{"compound": "bare alpha-Al₂O₃ (0001)", "system": "C atom (in CH3; bonded to 3 H, and to Al of the surface; one of 2 alike) of reacted GaMe3 (split into CH3Ga (on O) and 2 × CH3 (on Al)), surface coverage 0.73 nm⁻²", "method": "PBEsol ΔSCF on r2SCAN+rVV10 geometries", "remark": "its lab check passed, but had no case like this; other products may be lower", "C 1s BE (vs. E_vac of the adsorbate-free surface, one-point calibration to experiment) [eV]": 287.97}